Ti3Co2Ag (space group P4/mmm); r²SCAN; mean Bader charge (Ti): 1.22 e; mean Bader charge (Co): -1.36 e; mean Bader charge (Ag): -0.95 e
Li2SrSiTe4 (space group I-42m); r2SCAN+rVV10; mean Bader charge (Li): 0.88 e; mean Bader charge (Sr): 1.52 e; mean Bader charge (Si): 0.96 e; mean Bader charge (Te): -1.06 e
CeMgGa (space group P-62m); r²SCAN; mean Bader charge (Ce): 1.22 e; mean Bader charge (Mg): 1.29 e; mean Bader charge (Ga): -2.51 e
Zr₂NiCu₃Al₂ (space group P3m1); r²SCAN; mean Bader charge (Zr): 1.57 e; mean Bader charge (Ni): -1.73 e; mean Bader charge (Cu): -1.34 e; mean Bader charge (Al): 1.31 e
Mo₈Cr (space group I4/mmm); r²SCAN; mean Bader charge (Mo): -0.03 e; mean Bader charge (Cr): 0.27 e
MgZr₂C (space group R-3m); r²SCAN; mean Bader charge (Mg): 0.66 e; mean Bader charge (Zr): 0.83 e; mean Bader charge (C): -2.33 e
C17H15BrO4 (space group Pc); r2SCAN+rVV10; mean Bader charge (C): 0.22 e; mean Bader charge (H): 0.06 e; mean Bader charge (O): -1.17 e; mean Bader charge (Br): -0.05 e
AuIn5Se8 (space group C2); r2SCAN+rVV10; mean Bader charge (Au): -0.01 e; mean Bader charge (In): 1.11 e; mean Bader charge (Se): -0.69 e
BaEuI2F2 (space group P4mm); r2SCAN+rVV10; mean Bader charge (Ba): 1.59 e; mean Bader charge (Eu): 1.62 e; mean Bader charge (I): -0.74 e; mean Bader charge (F): -0.86 e
cesium indium pyrophosphate (CsInP₂O₇) (space group P2₁/c); r²SCAN; mean Bader charge (Cs): 0.91 e; mean Bader charge (In): 2.17 e; mean Bader charge (P): 3.88 e; mean Bader charge (O): -1.55 e
Mg₅Pt₄Cu (space group P4/mmm); r²SCAN; mean Bader charge (Mg): 1.61 e; mean Bader charge (Pt): -1.69 e; mean Bader charge (Cu): -1.31 e
TaOsSb (space group F-43m); r²SCAN; mean Bader charge (Ta): 1.40 e; mean Bader charge (Os): -1.50 e; mean Bader charge (Sb): 0.10 e
Y6CoSn2 (space group Imm2); r²SCAN; mean Bader charge (Y): 1.27 e; mean Bader charge (Co): -2.96 e; mean Bader charge (Sn): -2.34 e
La2GeS5 (space group P21/c); r²SCAN; mean Bader charge (La): 1.96 e; mean Bader charge (Ge): 1.43 e; mean Bader charge (S): -1.07 e
YMg2Pt (space group Cmcm); r²SCAN; mean Bader charge (Y): 1.53 e; mean Bader charge (Mg): 1.10 e; mean Bader charge (Pt): -3.68 e
ZrCo₄Ag (space group F-43m); r²SCAN; mean Bader charge (Zr): 1.60 e; mean Bader charge (Co): -0.30 e; mean Bader charge (Ag): -0.39 e
KGaP₂S₇ (space group C2); r²SCAN; mean Bader charge (K): 0.88 e; mean Bader charge (Ga): 1.40 e; mean Bader charge (P): 1.60 e; mean Bader charge (S): -0.78 e
GaCrF₅ (space group C2/c); r2SCAN+U; mean Bader charge (Ga): 2.24 e; mean Bader charge (Cr): 1.65 e; mean Bader charge (F): -0.78 e
MnRu₂ (space group Cm); r²SCAN; mean Bader charge (Mn): 0.58 e; mean Bader charge (Ru): -0.29 e
CsTlSnBr₆ (space group P312); r2SCAN+rVV10; mean Bader charge (Cs): 0.87 e; mean Bader charge (Tl): 0.70 e; mean Bader charge (Sn): 1.83 e; mean Bader charge (Br): -0.57 e
Gd₂AsCl₂ (space group P-3m1); r2SCAN+rVV10; mean Bader charge (Gd): 1.72 e; mean Bader charge (As): -1.86 e; mean Bader charge (Cl): -0.79 e
alpha-strontium; r²SCAN; mean Bader charge (Sr): 0.00 e
YCo₅P₃ (space group Cmcm); r²SCAN; mean Bader charge (Y): 1.79 e; mean Bader charge (Co): 0.06 e; mean Bader charge (P): -0.69 e
PdC₁₀N₂H₁₀I₂ (space group C2/m); r2SCAN+rVV10; mean Bader charge (N): -1.28 e; mean Bader charge (H): 0.10 e; mean Bader charge (Pd): 0.51 e; mean Bader charge (C): 0.18 e; mean Bader charge (I): -0.39 e